Within r²SCAN, HfSnGe$_2$O$_8$ (Imm2, orthorhombic) is found to have a heat of formation of -2.24 eV/atom.
Within r²SCAN+D3(BJ), TaNb$_2$Se$_6$H$_3$ (Cm, monoclinic) is found to have a heat of formation of -0.87 eV/atom.
Within r²SCAN, intermetallic PtPd$_2$Ag$_6$ (C2/m, monoclinic) is found to have a heat of formation of -0.05 eV/atom.
Sc$_4$ZrTi$_6$Mn$_5$P$_8$ (Cmm2, orthorhombic) was studied in GGA-PBEsol, where its heat of formation equals -1.05 eV/atom.